Simulation summary

| Compound | Space group | System | Functional | Remark | Result |
|---|---|---|---|---|---|
| gaseous Fe(C6H6)(C4H6)⁺ | - | doublet, cation of: (benzene)(butadiene)iron | B2GP-PLYP-D3(BJ)//ωB97X-D3(BJ) | spin-contaminated | electronic energy difference E(quartet) − E(doublet) 0.07 eV |
| cubic calcium fluoride | - | interstitial Zn atom (Zn_i), in the energetically most favorable arrangement on its migration route | HSE | not checked against measurements | relaxation volume in charge state 0 23.9 Å3 |
| α-cristobalite SiO2(101) with 4.9 single silanols per nm² | - | reaction O-Si(SiCl3)Cl2* + N2H4 → O-Si(SiCl3)Cl(NHNH2)* + HCl (co-reactant's ligand exchange; following O-H* + Si2Cl6 → O-Si(SiCl3)Cl2* + HCl; the grafted Si is bonded to one O of the surface; SiCl3 = trichlorosilyl), 1.63 nm² cell | r²SCAN+rVV10 | not checked against measurements | binding energy of the reactant to the surface (negative if bound) -1.07 eV; reaction energy with reactants and products at infinite separation 0.02 eV; final-state energy with the by-product desorbed, referenced to the isolated reactants (best site found) -0.08 eV; ΔE (separated reactants → adsorbed products, before desorption) -0.39 eV; energy required to desorb the gaseous product 0.41 eV |
| amorphous In-Zn oxide (In:Zn = 1:5) | - | Zn atom (neighbours O at 1.91, 1.95, 1.98 and 2.02 Å; nearest metal Zn at 2.66 Å; 3.19 Å from the defect) at an O vacancy (charge +2; the missing O was bonded to 2 In and 2 Zn; nearest metals In at 2.2 Å, Zn at 2.2 Å, In at 2.4 Å, Zn at 2.5 Å and Zn at 3.2 Å) | LAK on r²SCAN geometries | such values missed their lab check; a learned potential made the glass; the structure isn't a minimum in HSE06 | ⁶⁷Zn NQCC (C_Q) 23.1 MHz; electric-field-gradient (EFG) asymmetry η 0.56 |
| clean (110) surface of InAs | - | Hf atom (in Cl3Hf; bonded to 3 Cl, and to As of the surface) of the adsorbed product of the step HfCl4 → HfCl3* + Cl*, adsorbate coverage of 0.64 per nm² | r²SCAN on r²SCAN+rVV10 geometries | the product may have lower forms | ground-state Bader charge of Hf 2.14 e |
| hafnium silicate | I4_1/amd | Ti substituting for Hf (Ti_Hf), N↑ − N↓ equivalent to 0 μB at q = 0 and 1 μB at q = -1 | r²SCAN + one-dimensional multiphonon theory with HSE06 coupling | other routes probably dominate; such values missed their lab check badly, and real capture can be far faster | direct multiphonon electron capture cross-section at room temperature, charge state 0 8.7e-23 cm² |
| splitting of surface-bound N2H4 into surface-bound NH2NH and H on the rhodium (111) surface already carrying 1.9 cyclopentadienyl ligands per square nanometer | - | slab area 1.57 × 10⁻¹⁴ cm² per cell | optB88-vdW//rev-vdW-DF2 | the same calculation in rev-vdW-DF2 missed its lab check on clean surfaces' barriers; any barrier to entering the layer is left out | E_TS − E(gas-phase reactant) -0.36 eV |
| S diffusion along the Σ13 (320)[001] symmetric tilt grain boundary in fcc Cu | - | - | r²SCAN | this method missed its lab check | energy barrier for migration along [001] of the pair formed by S on a Cu site and a Cu vacancy 0.66 eV; energy barrier for migration along [2-30] of the pair formed by S on a Cu site and a Cu vacancy 1.27 eV |